Calculated properties

Within binary-encounter-Bethe (BEB) theory on Hartree-Fock orbitals with an ωB97M-V threshold, gaseous AlCpCl (name: chloro(cyclopentadienyl)aluminium) (remark: not checked against measurements) is found to have a Maxwellian electron-impact ionization rate coefficient at Te = 2 eV of 1e-15 m³/s, a Maxwellian electron-impact ionization rate coefficient at Te = 3 eV of 5.8e-15 m³/s, a Maxwellian electron-impact ionization rate coefficient at Te = 5 eV of 2.9e-14 m³/s and a Maxwellian electron-impact ionization rate coefficient at Te = 10 eV of 1.3e-13 m³/s.
The reaction O-H* + MoO2Cl2 → O-MoO2Cl* + HCl at a full inhibitor layer of acetylacetone (enol) (bound by Hacac + OH* → C5H7O2* + H2O; 3.0 per nm²) on hydroxylated (-111) surface of monoclinic ZrO2, with 4.5 bridging OH groups per nm² (1.33 nm² slab cell, gas phase at 10 Pa) was studied in transition-state theory on HSE06-D3(BJ)//r2SCAN+rVV10 (remark: not checked against measurements; with estimated vibrations), where its log10 of the net turnover frequency in s⁻¹ at 250 °C, neglecting competing reactions equals -4.8, its log10 of the net turnover frequency in s⁻¹ at 400 °C, neglecting competing reactions equals -4.0 and its log10 of the net turnover frequency in s⁻¹ at 550 °C, neglecting competing reactions equals -3.5.
Within rev-vdW-DF2, the decomposition step of surface-bound cyclic CH2CH2CH2CH2CHCH to cyclic CH2CH2CH2CHCHCH plus adsorbed H on N/Ti-terminated TiN(100) (remark: not checked against measurements) is found to have a ΔEr (each adsorbed species calculated separately) of 0.58 eV.
Within B2GP-PLYP-D3(BJ)//ωB97X-D3(BJ), the gas-phase reaction e + SnFBr3 → SnFBr2 + Br⁺ + 2e (remark: not checked against measurements) is found to have a thermochemical threshold at 0 K of 14.64 eV.
The reaction [C4H9O3P]H* + HfCl4 → [C4H9O3P]HfCl3* + HCl at a full inhibitor layer of butylphosphonic acid (bound by BuPO3H2 + OH* → PC4H10O3* + H2O; 3.4 per nm²), less one molecule per cell, on amorphous MoO3 with 4.1 OH per nm² (a model of molybdenum's native oxide) (1.46 nm² cell) was studied in optB88-vdW//r2SCAN+rVV10 (remark: not checked against measurements; one patch of a glass that a learned potential made; the reference layer relaxed to a lower form), where its energy of the adsorbed products relative to the separated reactants equals -1.23 eV.
CH3 on Si-terminated C54-TiSi2(111) was studied in r2SCAN+rVV10//rev-vdW-DF2 (remark: the same calculation in rev-vdW-DF2 missed its lab check), where its binding energy to the surface (negative if bound) equals -2.09 eV and its formation energy with CH4(g) and H2(g) as reference states equals 0.26 eV.
An O atom (bonded to 3 In; 2.73 Å from the defect) at an O vacancy holding two H (charge 0; as two H on metals; the missing O was bonded to 3 In; nearest metals In at 1.9 Å, In at 2.1 Å, In at 2.1 Å, In at 3.7 Å and In at 3.7 Å) in amorphous InGaO_x (In/Ga = 3/1) was studied in HSE06 on r2SCAN geometries (remark: such values missed their lab check; a learned potential made the glass), where its nuclear quadrupole coupling constant C_Q of ¹⁷O equals -3.12 MHz.
Within DD-PBE0 on HSE06 geometries, Pt on Si's site next to interstitial O in diamond cubic Si in Fd-3m (charge -1, spin 1/2, about Cs symmetry, nucleus: Pt with 4 Si at 2.29 to 2.34 Å, part of the defect and with the most spin) (remark: sensitive to the k-mesh) is found to have an integrated spin magnetization in the atom's Voronoi volume of 0.196 electrons.